Calculated properties

amorphous InGaZnO4, Zn atom (bonded to 4 O; 3.42 Å from the defect) at an O vacancy holding one H (charge +1; as H on metal; the missing O was bonded to 2 In, 1 Ga and 1 Zn; nearest metals Ga at 2.0 Å, In at 2.3 Å, Zn at 2.3 Å, In at 2.4 Å and Zn at 3.3 Å) by LAK on r2SCAN geometries (remark: such values missed their lab check; a learned potential made the glass) -> ⁶⁷Zn NQCC (C_Q) 20.5 MHz